Computed values

compound, space group, system, method, remark, result
gas-phase dissociation AlMeBr2⁻ → AlBr2⁻ + CH3, -, -, ωB97M-V//ωB97X-D3(BJ), not checked against measurements, dissociation energy at 0 K 1.87 eV
reaction Al(CH3CH(CH2)CH3)2(EtCp)* → Al(CH3CH(CH2)CH3)2* + (EtCp)* on Al-terminated RuAl(100), -, -, r2SCAN+rVV10//rev-vdW-DF2, "the same calculation in rev-vdW-DF2 missed its lab check; no saddle, and the path may rise further", energy of the proposed path's top above the adsorbed reactant 0.09 eV; energy of the proposed path's top relative to the gas-phase reactant -1.78 eV
splitting of surface-bound SiN into adsorbed nitrogen and silicon atoms on Al/Co-terminated CoAl(110), -, -, harmonic transition-state theory on rev-vdW-DF2, this method missed its lab check on barriers, "log10 of the forward rate constant in s⁻¹ (200 °C) 4.9; log10 of the forward rate constant in s⁻¹ (300 °C) 6.3; log10 of the forward rate constant in s⁻¹ (400 °C) 7.2; log10 of the backward rate constant in s⁻¹ (300 °C, per site at unit coverages) 5.2"
a free-standing (001) film of 6 cation layers cut from tetragonal (P42/nmc) HfO2, -, "indexed on a 3.6 × 3.6 × 5.2 Å cell, with 4 H2O taken up on each face per 25 Å² cell", r2SCAN+rVV10, "not checked against measurements; the film left that phase as it relaxed, and what it became depends on the search; some molecules are loosely bound and turn easily; sensitive to the arrangement of H", mean bond length in cation layer 1 (counted from the face with the higher vacuum level) 2.127 Å; mean bond length in cation layer 2 (counted from the face with the higher vacuum level) 2.133 Å; mean bond length in cation layer 3 (counted from the face with the higher vacuum level) 2.133 Å; mean bond length in cation layer 4 (counted from the face with the higher vacuum level) 2.134 Å; mean bond length in cation layer 5 (counted from the face with the higher vacuum level) 2.134 Å; mean bond length in cation layer 6 (counted from the face with the higher vacuum level) 2.128 Å
gaseous TiCl3(OiPr), -, name: trichloro(isopropoxo)titanium, ωB97M-V//ωB97X-D3(BJ), -, Ti 3d share of the extra electron's orbital in the relaxed anion 73 %; Cl 3p share of the extra electron's orbital in the relaxed anion 15 %; share of the extra electron's orbital in the relaxed anion that lies outside the free atoms' occupied shells 9 %; root-mean-square radius of the extra electron's orbital in the relaxed anion 1.3 Å
surface-hydroxylated α-Al2O3(0001) with bridge-bonded OH at an areal density of 15.3 nm⁻², -, "band of the rock of CH3 bonded to Si (mixed with the bend of OH bonded to two Al; the higher in wavenumber of 2 such; 4 modes per cell) at the reacting site after the step O-H* + SiMe2(NMe2)2 → O-SiMe2(NMe2)* + HNMe2, 1.4 nm² cell", DFT-PBEsol, "not checked against measurements; the product may have lower forms; rough, from few k-points", "infrared intensity (per cell, summed over both in-plane directions) 930 km/mol"
reduced-density amorphous InGaZnO4 (ρ = 5.53 g cm⁻³), -, "O atom (bonded to 2 In and 1 Ga at 1.79 to 2.10 Å), defect-free, quenched sample 1", LAK on r2SCAN geometries, such values missed their lab check; a learned potential made the glass, quadrupole coupling C_Q of ¹⁷O 4.18 MHz
the reaction CH2OH* → CH2* + OH* on Si-terminated C54-TiSi2(111), -, -, optB88-vdW//rev-vdW-DF2, the same calculation in rev-vdW-DF2 missed its lab check, activation barrier from the adsorbed reactant 0.72 eV
Ir, "Fm-3m, no. 225", "close-packed B-type step (triangular microfacet) on the (111) surface, unreconstructed, one layer high", DFT-PBEsol, the same calculation in r2SCAN+rVV10 missed its lab check, step formation energy per length (extrapolated to an isolated step from terraces 5.5 to 14.9 Å wide) 236.2 meV/Å
α-quartz O2Si, "P3221, no. 154", "substitutional C on the O site, charge 0, spin 1, about C1 symmetry", DFT-HSE06, -, net spin on all the C atoms 1.70 electrons; net spin on all the O atoms 0.20 electrons; net spin on all the Si atoms 0.10 electrons
gas-phase reaction Ga(iPr)Cl2 → GaHCl2 + propene, -, -, ωB97M(2)//PBE0-D3(BJ), the same calculation in ωB97M-V missed its lab check, activation enthalpy at 298 K (one step) 196.6 kJ/mol
W(CH3)2 adsorbed on the W (110) facet, -, -, r2SCAN+rVV10//rev-vdW-DF2, the same calculation in rev-vdW-DF2 missed its lab check, "formation energy (against W(s), CH4(g) and H2(g)) 0.73 eV"
sinoite (N2OSi2), -, "defect pair of substitutional F on the O site and substitutional B on the Si site, charge 0, atom: Si with 1 F at 1.61 Å and 3 N at 1.70 to 1.71 Å, 1.6 Å from the defect", DFT-r2SCAN, -, Bader charge of Si (ground state) 3.13 e; change in the Bader charge of Si (from the perfect crystal) 0.00 e
3C-GaP, -, "interstitial P, charge 0, spin 1/2, about Cs symmetry, nucleus: P with 4 Ga at 2.33 to 2.37 Å, 4.66 Å from the atom with the most spin, mean of 2 alike", PBEsol on HSE06 geometries, the isotropic part lacks core polarization; in a test radical the isotropic part was over 25% off the all-electron value, isotropic ³¹P hyperfine coupling a 78.8 MHz; axial ³¹P hyperfine coupling b (A∥ = a + 2b) 10.8 MHz
the gas-phase reaction WF5 + SiH4 → WHF4 + SiH3F, -, -, PBE0-D3(BJ), not checked against measurements, "activation enthalpy at 298 K (one step, from separated reactants) 32.1 kJ/mol; activation entropy at 298 K and 1 bar (one step, from separated reactants) -156 J/(mol K)"
amorphous In-Ga-Zn oxide (In:Ga:Zn = 2:2:1), -, "In atom (bonded to 6 O at 2.17 to 2.22 Å), defect-free, quenched sample 7", DFT-r2SCAN, "such values missed their lab check, which had only other elements; a learned potential made the glass", quadrupole coupling C_Q of ¹¹⁵In -56 MHz; field-gradient asymmetry η 0.85
free pair of neutral iron and lutetium atoms, -, "lowest electronic state found, classical scattering by the repulsive part of the potential, by centre-of-mass energy", scalar-relativistic LDA, not checked against measurements, momentum-transfer cross section (at 100 eV) 3.72 Å²; momentum-transfer cross section (at 300 eV) 2.50 Å²; momentum-transfer cross section (at 1000 eV) 1.49 Å²; momentum-transfer cross section (at 3000 eV) 0.826 Å²
gaseous CrI2, -, name: chromium diiodide, PBE0-D3(BJ)//ωB97X-D3(BJ), "not checked against measurements; probably a little low, as the bonds to iodine come out too short", vertical electron affinity 2.64 eV
free pair of neutral arsenic and lead atoms, -, "lowest electronic state found, classical scattering by the repulsive part of the potential, by centre-of-mass energy", scalar-relativistic LDA, not checked against measurements, momentum-transfer cross section (at 100 eV) 4.96 Å²; momentum-transfer cross section (at 300 eV) 3.25 Å²; momentum-transfer cross section (at 1000 eV) 1.87 Å²; momentum-transfer cross section (at 3000 eV) 1.02 Å²
ReBe2, P63/mmc, r2SCAN structure, PBEsol + Boltzmann transport with a constant relaxation time, the same calculation in r2SCAN missed its lab check on Hall coefficients for a constant mean free path, ordinary weak-field Hall coefficient at 295 K (negative if electron-like) (field along a) 0.085 ×10⁻¹⁰ m³/C; ordinary weak-field Hall coefficient at 295 K (negative if electron-like) (field along c) -2.33 ×10⁻¹⁰ m³/C; ordinary weak-field Hall coefficient at 295 K (negative if electron-like) (averaged over directions) -0.719 ×10⁻¹⁰ m³/C
gaseous TeCl(OEt), -, name: chloro(ethoxo)tellurium, binary-encounter-Bethe (BEB) theory on Hartree-Fock orbitals with an ωB97M-V threshold, not checked against measurements, "electron-impact ionization rate coefficient (Maxwellian electrons, kT = 2 eV) 5.5e-16 m³/s; electron-impact ionization rate coefficient (Maxwellian electrons, kT = 3 eV) 3.7e-15 m³/s; electron-impact ionization rate coefficient (Maxwellian electrons, kT = 5 eV) 2.1e-14 m³/s; electron-impact ionization rate coefficient (Maxwellian electrons, kT = 10 eV) 1e-13 m³/s"
wurtzite GaN, "P63mc, no. 186", "nitrogen–gallium divacancy, charge +3, spin 3/2, about Cs symmetry, nucleus: N with 4 Ga at 1.93 to 1.96 Å, 2.99 Å from the atom with the most spin, mean of 2 alike", DFT-HSE06, a state with opposed spins is lower; the ground state is unsure, isotropic ¹⁴N hyperfine coupling a 1.56 MHz; axial ¹⁴N hyperfine coupling b (A∥ = a + 2b) 0.81 MHz; quadrupole coupling eQVzz/h of ¹⁴N 0.21 MHz; field-gradient asymmetry η 0.50; net spin on the atom (in its Voronoi cell) 0.042 electrons; net s spin on the atom (in its PAW sphere) 0.002 electrons
hydrogenated amorphous SiC with 42 atomic percent hydrogen (simulated as Si40C44H60), -, "reaction Si-H + HF → Si-F + H2 of one molecule with one Si-H bond, at one 1.49 Å bond picked for a low transition state, with the attacked Si bonded to H at 1.49, C at 1.86, C at 1.90 and C at 1.92 Å, and the leaving H to 1 Si, with the molecule beside it, before it reacts", r2SCAN+rVV10, the glass is a bond-switching model, Bader charge of the attacked Si 2.73 e; Bader charge of the leaving H -0.68 e; Bader charge of the molecule's F -0.78 e; Bader charge of the transferred H 0.72 e
Al3Sc, Pm-3m, In on Sc's site, r2SCAN + defect scattering theory, not checked against measurements, residual resistivity in the dilute limit 16.3 μΩ cm per at.%
"gadolinium-doped Hf0.5Zr0.5O2 in the polar Pca2_1 phase, Gd on 6.25% of cation sites with compensating V_O on 1.56% of O sites", -, "(111) film at -1% biaxial strain, one quasi-random Hf15Zr15Gd2O63 cell, single domain, axis 1 the long one and 3 along the polarization as counted from fluorite", DFT-r2SCAN, not checked against measurements, piezoelectric constant e33 -1.39 C/m²; piezoelectric constant e31 -1.29 C/m²; piezoelectric constant e32 -1.57 C/m²; piezoelectric constant e15 -0.19 C/m²; piezoelectric constant e24 0.68 C/m²
dissociation of adsorbed CH2CC into adsorbed CHCC and H on the Al/Rh-terminated RhAl(110) surface, -, -, optB88-vdW//rev-vdW-DF2, the same calculation in rev-vdW-DF2 missed its lab check, activation barrier from the adsorbed reactant 1.13 eV
F-43m SiGe containing 8.7×10²⁰ cm⁻³ of Al_Ge defects (3.7% of Ge sites), -, "ordered alloy, periodic array of neutral dopants, at the undoped r2SCAN lattice, no spin-orbit coupling", LAK on r2SCAN geometries, the same calculation in HSE06 missed its lab check, calculated change in the band gap (undoped host with as many holes in jellium) 0.018 eV; optical effective mass (undoped host with as many holes in jellium) 0.343 m_e; unscreened plasma energy (undoped host with as many holes in jellium) 1.87 eV
gas-phase dissociative electron attachment e⁻ + In(OMe)3 → In(OMe)2⁻ + OCH3, -, -, ωB97M-V//ωB97X-D3(BJ), not checked against measurements, thermochemical threshold energy at 0 K 0.21 eV
gas-phase reaction SnCl2(OH2) → SnCl2 + H2O, -, -, CCSD(T)//PBE0-D3(BJ), not checked against measurements, bond dissociation enthalpy at 298 K 59.9 kJ/mol
gaseous ZnH(NEtMe), -, name: (ethylmethylamido)hydridozinc, binary-encounter-Bethe (BEB) theory on Hartree-Fock orbitals with an ωB97M-V threshold, not checked against measurements, total electron-impact ionization cross section at 8 eV 0.0697 Å²; total electron-impact ionization cross section at 10 eV 0.490 Å²; total electron-impact ionization cross section at 12 eV 0.941 Å²; total electron-impact ionization cross section at 15 eV 2.16 Å²; total electron-impact ionization cross section at 20 eV 4.96 Å²; total electron-impact ionization cross section at 30 eV 9.15 Å²
beta-N4Si3, "P63/m, no. 176", "defect pair of substitutional P on the Si site and substitutional C on the N site, charge +1, spin 1/2, on the N site with 3 Si at a mean 1.73 Å, about Cs symmetry, nucleus: Si with 4 N at 1.73 to 1.75 Å, 3.4 Å from the atom with the most spin, mean of 2 alike", DD-PBE0 on HSE06 geometries, -, net spin on the atom (in its Voronoi cell) 0.000 electrons
O vacancy with added 2 H near the interface of orthorhombic Hf0.5Zr0.5O2(100) on amorphous SiO2, -, 0.7 Å into the orthorhombic Hf0.5Zr0.5O2 from interface 1, DFT-r2SCAN, one site in one model; not checked against measurements, binding energy (positive if bound) relative to 2 separate atoms of interstitial H 6.2 Å into the orthorhombic Hf0.5Zr0.5O2 (Fermi level at mid-gap of orthorhombic Hf0.5Zr0.5O2) 1.23 eV; binding energy (positive if bound) relative to 2 separate atoms of interstitial H 6.2 Å into the orthorhombic Hf0.5Zr0.5O2 (Fermi level at the CBM of orthorhombic Hf0.5Zr0.5O2) 0.81 eV